Crystal; System; Functional; Remark; Log10 of the Eyring rate per bond in s⁻¹ (80 °C, 1 mol/L of etchant)
Si-H bond cleavage of cluster SiH₂(CH₃)-H (H-rich SiC or SiCO model) by OH⁻(aq); plus 3 explicit H2O, etchant conc. 1 M, proceeding associatively; r2SCAN-D4/SMD//B3LYP-D4; "this method missed its lab check; the change with temperature is unreliable"; 2.5